[LAK] GaTe, sheet, on the lattice of GaSe: electron affinity (EA) = 3.47 eV